Simulation summary

[HSE06 ΔSCF on r²SCAN+rVV10 geometries] bare wurtzite ZnO(10-10) surface, surface Zn atom (bonded to 3 O, and to Si of the adsorbate; 0.3 Å above the adsorbate-free surface's top heavy atom) beside the adsorbed product of the step Si2Cl6 → SiCl3* + SiCl3* (SiCl3 = trichlorosilyl), 0.75 nm⁻² coverage (remark: its lab check passed, but had no case like this; the product may have lower forms): core-level Zn 2p3/2 binding-energy shift (relative to the substrate's own line) = 0.79 eV